Computed values

- methylated amorphous SiO₂ with 2.8 × 10¹⁴ Si-CH₃/cm² and 1.4 × 10¹⁴ OH/cm² (SiOCH model), reaction O-[C3H9Si]* + Ta(NtBu)(NMe2)3 → O-Ta(NtBu)(NMe2)2* + [C3H9Si]NMe2 (Ta(NtBu)(NMe2)3 = (tert-butylimido)tris(dimethylamido)tantalum) at a full inhibitor layer of (dimethylamino)trimethylsilane (bound by SiMe3(NMe2) + H* → SiC3H9* + C2H7N; 0.7 per nm²), in-plane cell area 1.45 nm², pressure of the gas 10 Pa: transition-state theory on rev-vdW-DF2//r2SCAN+rVV10 (remark: not checked against measurements; from a constrained structure, not a true saddle; one patch of a glass that a learned potential made; the slab may have a lower form; with estimated vibrations) base-10 logarithm of the unimolecular rate constant from the adsorbed state in s⁻¹ at 250 °C -5.7
- clean (110) surface of tungsten, reaction [C4H12NSi]* + Zr(NMe2)4 → NMe2* + [C4H12NSi]Zr(NMe2)3* (Zr(NMe2)4 = tetrakis(dimethylamido)zirconium) at a full inhibitor layer of bis(dimethylamino)dimethylsilane (bound by SiMe2(NMe2)2 → SiC4H12N* + C2H6N*; 1.3 per nm²), in-plane cell area 1.48 nm², pressure of the gas 10 Pa: transition-state theory on optB88-vdW//r2SCAN+rVV10 (remark: not checked against measurements; from a constrained structure, not a true saddle; with estimated vibrations) base-10 logarithm of the unimolecular rate constant from the adsorbed state in s⁻¹ at 250 °C -20.6
- bare Ru(0001), reaction Ru(tmm)(CO)3 → C7H5O3Ru* + H* (by C-H scission; Ru(tmm)(CO)3 = tricarbonyl(trimethylenemethane)ruthenium) at a full inhibitor layer of thiophene (bound by thiophene → C4H4S*; 2.5 per nm²), 1.57 nm² cell, gas at 10 Pa: transition-state theory on optB88-vdW//r2SCAN+rVV10 (remark: not checked against measurements; with estimated vibrations) base-10 logarithm of the unimolecular rate constant from the adsorbed state in s⁻¹ at 250 °C 1.1
- amorphous HfO2 with 6.7 OH per nm², reaction O-H* + Hf(NMe2)4 → O-Hf(NMe2)3* + HNMe2 (Hf(NMe2)4 = tetrakis(dimethylamido)hafnium) at a full inhibitor layer of ethanol (bound by EtOH + OH* → C2H5O* + H2O; 5.9 per nm²), 1.19 nm² cell, gas at 10 Pa: transition-state theory on HSE06-D3(BJ)//r2SCAN+rVV10 (remark: not checked against measurements; a lower path may exist; from a constrained structure, not a true saddle; one patch of a glass that a learned potential made; with estimated vibrations) base-10 logarithm of the unimolecular rate constant from the adsorbed state in s⁻¹ at 250 °C -32.6
- a-Si₃N₄ slab terminated by NH₂ (4.3 nm⁻²) and NH (4.3 nm⁻²), reaction Ru(PhEt)(Et-chd) → Ru(PhEt)* + Et-chd (Ru(PhEt)(Et-chd) = (1-ethyl-1,4-cyclohexadiene)(ethylbenzene)ruthenium) at a full inhibitor layer of acetylacetone (enol) (bound by Hacac + NH2* → C5H7O2* + NH3; 3.4 per nm²), less one molecule per cell,, in-plane cell area 1.16 nm², pressure of the gas 10 Pa: transition-state theory on optB88-vdW//r2SCAN+rVV10 (remark: not checked against measurements; from a constrained structure, not a true saddle; its edge-sharing tetrahedra may be unusually reactive; one patch of a glass that a learned potential made; the slab has a lower form; with estimated vibrations) base-10 logarithm of the unimolecular rate constant from the adsorbed state in s⁻¹ at 250 °C 6.7
- amorphous Al₂O₃ with 7.2 OH per 100 Å² of surface, reaction Si3H8 → SiH(SiH3)2* + H*, in-plane cell area 1.11 nm², pressure of the gas 10 Pa: transition-state theory on rev-vdW-DF2//r2SCAN+rVV10 (remark: this method missed its lab check on sticking probabilities; a higher saddle may lie on the way; includes a surface proton's move; one patch of a glass that a learned potential made; the slab has a lower form; with estimated vibrations) base-10 logarithm of the unimolecular rate constant from the adsorbed state in s⁻¹ at 250 °C -2.3
- (2×1)-O/Mo(110) with 1/2 ML of O at 3-fold sites, reaction aniline → NHPh* + H* (by N-H scission, with the H going to the surface's O), in-plane cell area 1.12 nm², pressure of the gas 10 Pa: transition-state theory on rev-vdW-DF2//r2SCAN+rVV10 (remark: this method missed its lab check on sticking probabilities; with estimated vibrations) base-10 logarithm of the unimolecular rate constant from the adsorbed state in s⁻¹ at 250 °C 6.3